Calculated properties

| compound | symmetry | case | method | result |
|---|---|---|---|---|
| ordered ZnBr1.5I0.5 | No. 187 | - | PET-MAD-S 1.6 (machine-learned potential) | lowest Γ-point phonon frequency excluding acoustic modes (imaginary reported as negative) -33.73 1/cm |
| CaSnPbCl6 | No. 149 | +1.2% biaxial strain in the (0001) plane | DFT-PBEsol | volume 29.2 Å^3/atom |
| Sr3SiSe | No. 156 | - | PBE+D3(BJ) | directional harmonic mean hole mass ⟨1/mh*⟩⁻¹ 0.520 m0 |
| Fe7CoCr4O16 | No. 115 | - | PBE+U | cell parameter a 6.014 angstrom; unit-cell edge length c 8.625 angstrom |